Relaxed structures from a DFT study of Cu at the coincidence interface of Mo(110) with N-terminated WC-type TaN(0001)

They can include metastable forms and reference structures, such as a clean host or a free molecule. Learned potentials proposed many of the starting structures, and made any amorphous part.

A slab (CuMo88N56Ta42), relaxed in r2SCAN with the first 43 atoms held:
187
Lattice="0 7.7175 0 -13.6428 0 0 0 0 34.03" pbc="T T F"
Ta -7.311 0.34 13.397
Ta -13.247 1.516 13.412
Ta -2.503 2.002 13.376
Ta -5.38 2.527 13.371
Ta -8.296 3.112 13.43
Ta -0.578 4.255 13.393
Ta -3.467 4.739 13.373
Ta -6.343 5.292 13.394
Ta -12.262 6.477 13.447
Ta -1.54 6.986 13.381
Ta -4.421 7.488 13.366
Ta -10.272 0.92 13.471
Ta -11.268 3.704 13.487
Ta -9.288 5.874 13.455
N -6.949 1.996 14.668
N -7.91 4.771 14.691
N -5.987 6.945 14.685
N -8.869 7.511 14.684
N -12.034 0.483 14.808
N -1.248 0.929 14.797
N -4.09 1.382 14.767
N -9.873 2.564 14.752
N -13.005 3.226 14.801
N -2.207 3.646 14.785
N -5.044 4.138 14.751
N -0.305 5.943 14.792
N -3.147 6.373 14.777
N -10.993 5.407 14.867
Mo -2.553 1.939 16.229
Mo -5.4 2.187 16.242
Mo -0.736 4.326 16.245
Mo -3.5 4.634 16.224
Mo -1.613 6.983 16.233
Mo -4.436 7.294 16.222
Mo -13.432 1.659 16.27
Mo -9.119 4.539 16.331
Mo -6.352 4.677 16.347
Mo -12.505 6.724 16.314
Mo -10.798 1.793 16.408
Mo -8.129 2.03 16.39
Mo -9.86 7.12 16.394
Mo -7.203 7.239 16.376
Mo -11.783 4.179 16.456
N -1.133 0.951 6.517
N -4.058 1.507 6.498
N -6.985 2.057 6.526
N -12.828 3.149 6.547
N -2.107 3.709 6.507
N -5.033 4.264 6.503
N -7.959 4.81 6.543
N -0.159 5.908 6.531
N -3.082 6.467 6.5
N -6.01 7.019 6.512
N -11.855 0.389 6.557
N -9.907 2.596 6.564
N -10.881 5.35 6.565
N -8.934 7.561 6.554
Ta -2.457 2.038 7.53
Ta -5.388 2.59 7.528
Ta -3.433 4.795 7.524
Ta -6.365 5.345 7.542
Ta -1.483 6.996 7.541
Ta -4.41 7.552 7.521
Ta -7.344 0.381 7.556
Ta -10.271 0.921 7.597
Ta -13.181 1.476 7.572
Ta -8.321 3.134 7.576
Ta -11.241 3.676 7.599
Ta -0.509 4.237 7.557
Ta -9.297 5.886 7.591
Ta -12.211 6.434 7.587
N -1.173 0.915 9.124
N -4.109 1.458 9.104
N -7.05 2.009 9.132
N -2.151 3.668 9.113
N -5.09 4.213 9.109
N -8.025 4.767 9.15
N -0.197 5.879 9.14
N -3.129 6.421 9.106
N -6.071 6.968 9.118
N -11.899 0.367 9.166
N -9.968 2.568 9.173
N -12.867 3.125 9.156
N -10.934 5.325 9.175
N -8.999 7.526 9.162
Ta -7.361 0.352 10.521
Ta -13.202 1.473 10.536
Ta -2.483 2.011 10.494
Ta -5.409 2.554 10.493
Ta -8.336 3.112 10.542
Ta -0.533 4.226 10.519
Ta -3.458 4.762 10.489
Ta -6.385 5.311 10.509
Ta -1.508 6.977 10.504
Ta -4.433 7.515 10.487
Ta -10.284 0.916 10.566
Ta -11.256 3.676 10.572
Ta -9.31 5.872 10.558
Ta -12.229 6.434 10.555
N -4.101 1.441 11.929
N -2.164 3.663 11.944
N -5.073 4.197 11.937
N -3.132 6.407 11.933
N -6.044 6.954 11.939
N -11.914 0.385 12.007
N -1.191 0.92 11.956
N -7.022 2.002 11.95
N -9.959 2.572 12.016
N -12.885 3.145 11.994
N -8.001 4.765 11.974
N -10.94 5.336 12.027
N -0.218 5.893 11.973
N -8.981 7.523 11.99
Mo -0.848 0.587 18.502
Mo -6.304 0.712 18.496
Mo -3.574 0.688 18.474
Mo -1.762 3.2 18.495
Mo -7.24 3.282 18.496
Mo -4.482 3.28 18.485
Mo -13.584 5.705 18.544
Mo -8.164 5.829 18.527
Mo -2.662 5.809 18.474
Mo -5.397 5.857 18.478
Mo -11.801 0.552 18.594
Mo -9.062 0.659 18.605
Mo -12.706 3.113 18.621
Mo -9.972 3.193 18.625
Mo -10.875 5.728 18.61
Mo -2.689 1.949 20.738
Mo -5.412 1.984 20.733
Mo -3.601 4.541 20.73
Mo -4.501 7.123 20.73
Mo -1.784 7.084 20.74
Mo -13.608 1.922 20.777
Mo -10.859 1.917 20.823
Mo -8.121 1.947 20.791
Mo -11.787 4.489 20.813
Mo -9.032 4.501 20.798
Mo -6.316 4.547 20.753
Mo -0.886 4.51 20.761
Mo -12.702 7.06 20.779
Mo -9.951 7.069 20.801
Mo -7.213 7.103 20.767
Mo -11.785 0.642 23.011
Mo -0.878 0.65 22.979
Mo -9.028 0.652 23.023
Mo -6.321 0.656 23
Mo -3.607 0.654 22.962
Mo -12.7 3.219 23.002
Mo -9.955 3.217 23.017
Mo -7.224 3.219 23.012
Mo -4.51 3.226 22.97
Mo -1.79 3.225 22.97
Mo -13.605 5.791 22.997
Mo -10.868 5.791 23.008
Mo -8.136 5.798 23.005
Mo -5.422 5.79 22.985
Mo -2.699 5.803 22.97
Mo -10.875 1.916 25.208
Mo -2.688 1.937 25.205
Mo -13.608 1.953 25.237
Mo -5.432 1.951 25.237
Mo -9.011 4.508 25.226
Mo -6.318 4.495 25.232
Mo -3.594 4.507 25.222
Mo -0.874 4.521 25.218
Mo -12.695 7.088 25.238
Mo -7.226 7.073 25.238
Mo -4.504 7.078 25.215
Mo -1.778 7.091 25.213
Mo -8.161 1.944 25.29
Mo -11.76 4.498 25.256
Mo -9.949 7.08 25.254
Mo -9.001 0.511 27.334
Mo -6.302 0.582 27.325
Mo -11.773 0.673 27.332
Mo -3.587 0.676 27.337
Mo -0.867 0.683 27.344
Cu -10.029 3.196 27.285
Mo -4.456 3.223 27.317
Mo -13.599 5.793 27.349
Mo -10.913 5.816 27.346
Mo -8.206 5.766 27.323
Mo -5.402 5.838 27.299
Mo -2.668 5.815 27.343
Mo -1.805 3.238 27.355
Mo -12.738 3.253 27.353

A slab (CuMo88N56Ta42), relaxed in r2SCAN with the first 43 atoms held:
187
Lattice="0 7.7175 0 -13.6428 0 0 0 0 34.03" pbc="T T F"
Ta -7.311 0.34 13.397
Ta -13.247 1.516 13.412
Ta -2.503 2.002 13.376
Ta -5.38 2.527 13.371
Ta -8.296 3.112 13.43
Ta -0.578 4.255 13.393
Ta -3.467 4.739 13.373
Ta -6.343 5.292 13.394
Ta -12.262 6.477 13.447
Ta -1.54 6.986 13.381
Ta -4.421 7.488 13.366
Ta -10.272 0.92 13.471
Ta -11.268 3.704 13.487
Ta -9.288 5.874 13.455
N -6.949 1.996 14.668
N -7.91 4.771 14.691
N -5.987 6.945 14.685
N -8.869 7.511 14.684
N -12.034 0.483 14.808
N -1.248 0.929 14.797
N -4.09 1.382 14.767
N -9.873 2.564 14.752
N -13.005 3.226 14.801
N -2.207 3.646 14.785
N -5.044 4.138 14.751
N -0.305 5.943 14.792
N -3.147 6.373 14.777
N -10.993 5.407 14.867
Mo -2.553 1.939 16.229
Mo -5.4 2.187 16.242
Mo -0.736 4.326 16.245
Mo -3.5 4.634 16.224
Mo -1.613 6.983 16.233
Mo -4.436 7.294 16.222
Mo -13.432 1.659 16.27
Mo -9.119 4.539 16.331
Mo -6.352 4.677 16.347
Mo -12.505 6.724 16.314
Mo -10.798 1.793 16.408
Mo -8.129 2.03 16.39
Mo -9.86 7.12 16.394
Mo -7.203 7.239 16.376
Mo -11.783 4.179 16.456
N -1.133 0.951 6.516
N -4.057 1.507 6.497
N -6.985 2.057 6.526
N -12.828 3.149 6.546
N -2.107 3.709 6.506
N -5.033 4.264 6.503
N -7.959 4.81 6.542
N -0.159 5.909 6.531
N -3.082 6.467 6.499
N -6.009 7.02 6.512
N -11.855 0.389 6.556
N -9.907 2.597 6.564
N -10.881 5.351 6.565
N -8.933 7.562 6.554
Ta -2.457 2.038 7.529
Ta -5.388 2.59 7.528
Ta -3.433 4.795 7.524
Ta -6.365 5.345 7.542
Ta -1.483 6.996 7.541
Ta -4.41 7.552 7.521
Ta -7.344 0.381 7.556
Ta -10.271 0.921 7.597
Ta -13.181 1.476 7.572
Ta -8.321 3.134 7.576
Ta -11.241 3.676 7.599
Ta -0.509 4.237 7.556
Ta -9.297 5.886 7.59
Ta -12.211 6.434 7.587
N -1.173 0.915 9.124
N -4.109 1.458 9.104
N -7.05 2.009 9.132
N -2.151 3.668 9.113
N -5.091 4.213 9.109
N -8.025 4.767 9.149
N -0.197 5.879 9.139
N -3.129 6.421 9.105
N -6.071 6.968 9.118
N -11.899 0.366 9.166
N -9.968 2.568 9.173
N -12.867 3.125 9.156
N -10.934 5.325 9.175
N -8.999 7.526 9.162
Ta -7.361 0.352 10.521
Ta -13.203 1.473 10.535
Ta -2.483 2.011 10.493
Ta -5.409 2.554 10.493
Ta -8.336 3.112 10.542
Ta -0.533 4.226 10.519
Ta -3.458 4.762 10.489
Ta -6.385 5.311 10.509
Ta -1.508 6.977 10.504
Ta -4.433 7.515 10.487
Ta -10.284 0.916 10.566
Ta -11.256 3.676 10.572
Ta -9.31 5.872 10.558
Ta -12.229 6.434 10.555
N -4.101 1.441 11.929
N -2.164 3.663 11.944
N -5.073 4.197 11.937
N -3.132 6.407 11.933
N -6.044 6.954 11.939
N -11.914 0.385 12.007
N -1.191 0.92 11.956
N -7.023 2.002 11.95
N -9.958 2.572 12.016
N -12.885 3.145 11.994
N -8.001 4.765 11.974
N -10.94 5.336 12.027
N -0.218 5.894 11.973
N -8.981 7.523 11.99
Mo -0.847 0.588 18.5
Mo -6.307 0.711 18.495
Mo -3.574 0.688 18.475
Mo -1.764 3.2 18.49
Mo -7.239 3.282 18.496
Mo -4.481 3.281 18.486
Mo -13.585 5.705 18.544
Mo -8.164 5.827 18.526
Mo -2.664 5.806 18.478
Mo -5.399 5.857 18.476
Mo -11.801 0.556 18.596
Mo -9.06 0.658 18.607
Mo -12.707 3.115 18.62
Mo -9.971 3.195 18.626
Mo -10.877 5.73 18.613
Mo -2.692 1.946 20.733
Mo -5.416 1.98 20.727
Mo -3.603 4.54 20.726
Mo -4.499 7.124 20.728
Mo -1.783 7.086 20.731
Mo -13.622 1.931 20.784
Mo -10.861 1.915 20.818
Mo -8.122 1.948 20.796
Mo -11.787 4.49 20.814
Mo -9.031 4.502 20.795
Mo -6.319 4.55 20.754
Mo -0.886 4.509 20.76
Mo -12.702 7.063 20.784
Mo -9.948 7.069 20.798
Mo -7.211 7.098 20.78
Mo -3.609 0.656 22.947
Mo -4.513 3.216 22.941
Mo -2.701 5.808 22.95
Mo -11.788 0.647 23.007
Mo -6.313 0.646 22.986
Mo -9.037 0.656 23.024
Mo -0.884 0.651 22.971
Mo -12.702 3.217 22.997
Mo -9.956 3.223 23.025
Mo -7.222 3.219 23.015
Mo -1.817 3.245 22.991
Mo -13.622 5.8 22.981
Mo -10.871 5.791 23.013
Mo -8.138 5.797 23.012
Mo -5.4 5.769 23.006
Mo -13.622 1.945 25.223
Mo -2.693 1.928 25.186
Mo -5.396 1.98 25.221
Mo -11.8 4.523 25.224
Mo -6.326 4.489 25.226
Cu -3.608 4.502 25.175
Mo -0.873 4.514 25.207
Mo -12.71 7.092 25.232
Mo -9.963 7.084 25.247
Mo -7.219 7.083 25.222
Mo -4.503 7.066 25.218
Mo -1.811 7.054 25.202
Mo -10.879 1.944 25.253
Mo -8.129 1.922 25.265
Mo -9.025 4.489 25.26
Mo -5.341 5.806 27.23
Mo -9.042 0.583 27.326
Mo -6.276 0.604 27.316
Mo -0.892 0.7 27.344
Mo -10.08 3.225 27.335
Mo -1.922 3.278 27.254
Mo -13.628 5.808 27.346
Mo -10.897 5.79 27.349
Mo -8.138 5.827 27.302
Mo -11.811 0.614 27.353
Mo -3.614 0.673 27.36
Mo -4.464 3.081 27.371
Mo -12.683 3.219 27.356
Mo -2.636 5.872 27.361

A slab (CuMo89N56Ta42), relaxed in r2SCAN with the first 43 atoms held:
188
Lattice="0 7.7175 0 -13.6428 0 0 0 0 34.03" pbc="T T F"
Ta -7.311 0.34 13.397
Ta -13.247 1.516 13.412
Ta -2.503 2.002 13.376
Ta -5.38 2.527 13.371
Ta -8.296 3.112 13.43
Ta -0.578 4.255 13.393
Ta -3.467 4.739 13.373
Ta -6.343 5.292 13.394
Ta -12.262 6.477 13.447
Ta -1.54 6.986 13.381
Ta -4.421 7.488 13.366
Ta -10.272 0.92 13.471
Ta -11.268 3.704 13.487
Ta -9.288 5.874 13.455
N -6.949 1.996 14.668
N -7.91 4.771 14.691
N -5.987 6.945 14.685
N -8.869 7.511 14.684
N -12.034 0.483 14.808
N -1.248 0.929 14.797
N -4.09 1.382 14.767
N -9.873 2.564 14.752
N -13.005 3.226 14.801
N -2.207 3.646 14.785
N -5.044 4.138 14.751
N -0.305 5.943 14.792
N -3.147 6.373 14.777
N -10.993 5.407 14.867
Mo -2.553 1.939 16.229
Mo -5.4 2.187 16.242
Mo -0.736 4.326 16.245
Mo -3.5 4.634 16.224
Mo -1.613 6.983 16.233
Mo -4.436 7.294 16.222
Mo -13.432 1.659 16.27
Mo -9.119 4.539 16.331
Mo -6.352 4.677 16.347
Mo -12.505 6.724 16.314
Mo -10.798 1.793 16.408
Mo -8.129 2.03 16.39
Mo -9.86 7.12 16.394
Mo -7.203 7.239 16.376
Mo -11.783 4.179 16.456
Cu -11.483 2.058 5.493
N -11.836 0.396 6.508
N -1.131 0.951 6.521
N -4.057 1.513 6.495
N -6.975 2.053 6.512
N -9.888 2.612 6.502
N -12.814 3.131 6.497
N -2.102 3.701 6.496
N -5.013 4.272 6.505
N -7.949 4.826 6.528
N -0.153 5.913 6.516
N -3.084 6.475 6.496
N -5.993 7.013 6.506
N -10.841 5.346 6.561
N -8.915 7.592 6.552
Ta -7.332 0.381 7.535
Ta -2.445 2.038 7.514
Ta -5.392 2.602 7.531
Ta -8.318 3.14 7.54
Ta -0.488 4.236 7.55
Ta -3.409 4.797 7.52
Ta -6.366 5.336 7.548
Ta -1.467 6.986 7.538
Ta -4.402 7.558 7.514
Ta -13.182 1.46 7.637
Ta -9.299 5.905 7.567
Ta -12.209 6.42 7.578
Ta -10.28 0.921 7.667
Ta -11.262 3.684 7.674
N -1.163 0.914 9.131
N -4.109 1.456 9.101
N -7.048 2.013 9.126
N -2.148 3.67 9.111
N -5.092 4.211 9.11
N -8.023 4.765 9.143
N -0.194 5.876 9.143
N -3.125 6.419 9.104
N -6.074 6.965 9.114
N -11.899 0.369 9.16
N -9.972 2.57 9.166
N -12.866 3.126 9.152
N -10.944 5.321 9.186
N -9.012 7.529 9.17
Ta -7.361 0.353 10.516
Ta -13.203 1.473 10.544
Ta -2.484 2.011 10.49
Ta -5.409 2.553 10.492
Ta -8.333 3.113 10.533
Ta -0.535 4.226 10.516
Ta -3.459 4.762 10.487
Ta -6.386 5.311 10.508
Ta -1.508 6.976 10.503
Ta -4.433 7.514 10.484
Ta -10.283 0.916 10.575
Ta -11.255 3.676 10.581
Ta -9.31 5.871 10.554
Ta -12.23 6.433 10.553
N -4.101 1.441 11.928
N -7.023 2.002 11.947
N -2.165 3.662 11.942
N -5.074 4.196 11.937
N -3.133 6.407 11.932
N -6.044 6.955 11.937
N -11.914 0.384 12.009
N -1.194 0.919 11.957
N -9.956 2.573 12.018
N -12.887 3.147 11.996
N -8.001 4.765 11.971
N -10.939 5.338 12.028
N -0.218 5.893 11.971
N -8.979 7.521 11.99
Mo -0.846 0.586 18.5
Mo -6.305 0.712 18.495
Mo -3.575 0.687 18.474
Mo -1.766 3.199 18.495
Mo -7.24 3.282 18.494
Mo -4.483 3.279 18.48
Mo -13.589 5.703 18.544
Mo -8.165 5.827 18.525
Mo -2.664 5.805 18.478
Mo -5.4 5.855 18.477
Mo -11.802 0.551 18.596
Mo -9.061 0.661 18.605
Mo -12.706 3.113 18.62
Mo -9.973 3.195 18.625
Mo -10.877 5.729 18.612
Mo -5.415 1.982 20.74
Mo -2.687 1.954 20.735
Mo -3.6 4.541 20.729
Mo -4.499 7.121 20.733
Mo -1.785 7.086 20.745
Mo -13.616 1.923 20.777
Mo -10.867 1.918 20.818
Mo -8.127 1.941 20.788
Mo -11.796 4.487 20.811
Mo -9.034 4.5 20.796
Mo -6.316 4.547 20.76
Mo -0.88 4.51 20.762
Mo -12.7 7.063 20.787
Mo -9.952 7.062 20.802
Mo -7.215 7.1 20.769
Mo -11.791 0.642 23.009
Mo -3.603 0.647 22.955
Mo -0.879 0.646 22.986
Mo -9.043 0.657 23.005
Mo -6.319 0.655 22.98
Mo -12.7 3.216 23.009
Mo -9.964 3.223 23.009
Mo -7.219 3.242 23.009
Mo -4.506 3.219 22.973
Mo -1.797 3.222 22.983
Mo -13.617 5.791 23
Mo -10.866 5.792 23.018
Mo -8.137 5.807 23.014
Mo -5.425 5.787 22.982
Mo -2.693 5.794 22.965
Mo -13.609 1.938 25.246
Mo -8.145 1.923 25.18
Mo -5.434 1.953 25.213
Mo -2.69 1.954 25.2
Mo -11.786 4.503 25.249
Mo -3.622 4.54 25.223
Mo -0.876 4.514 25.235
Mo -9.963 7.061 25.23
Mo -7.196 7.069 25.234
Mo -4.493 7.092 25.156
Mo -1.794 7.105 25.241
Mo -10.863 1.91 25.264
Mo -9.025 4.48 25.252
Mo -6.315 4.509 25.268
Mo -12.7 7.077 25.251
Mo -3.682 0.709 27.342
Mo -9.954 3.153 27.327
Mo -1.81 3.235 27.341
Mo -4.409 3.29 27.316
Mo -8.245 5.704 27.335
Mo -2.715 5.857 27.313
Mo -11.783 0.615 27.365
Mo -8.976 0.564 27.36
Mo -0.888 0.679 27.357
Mo -12.67 3.236 27.362
Mo -10.86 5.774 27.355
Mo -0.001 5.78 27.358
Mo -6.75 1.777 27.519
Mo -5.878 7.172 27.526
